First-principles data

compound & symmetry & system & method & result & experiment \\
\hline
olivine-type NaLuSiO$_{4}$ & - & - & r²SCAN & density ρ 5.43 g cm⁻³; energy above the convex hull of competing phases -39 meV atom⁻¹; cohesive energy of the solid 6.24 eV per atom & - \\
O2 S1 Th2(01$\bar{1}$3) & P$\bar{3}$m1 & - & r²SCAN & specific surface energy 0.89 J/m2 & - \\
zinc tin phosphide (ZnSnP$_{2}$) & C2 & - & r²SCAN & density ρ 4.51 g cm⁻³; energy above the convex hull of competing phases 14 meV atom⁻¹; cohesive energy of the solid 3.13 eV per atom & ZnSnP2 (chalcopyrite, I-42d): density = 4.53 g/cm³ (from lattice constants) \\
hafnium tin nitride (HfSnN$_{2}$) & R3m & (11$\bar{2}$0) surface & r²SCAN+rVV10 & specific surface energy 1.05 J/m2 & - \\
Hf3 O8 Si1 & I$\bar{4}$2m & - & HSE06 & theoretical smallest direct band-gap energy E$_{g}$,dir 6.60 eV & - \\
La4 O4 Se2 Te1 Zn1 & I$\bar{4}$m2 & - & r²SCAN & net magnetization 0.00 μB per atom & - \\
Mg2CdAs2 & P-4m2 & no spin & r²SCAN & theoretical smallest direct band-gap energy E$_{g}$,dir 0.87 eV & - \\
Lu2AgCuO4 & P-6m2 & - & r²SCAN & ΔE$_{f}$ -2.51 eV per atom & - \\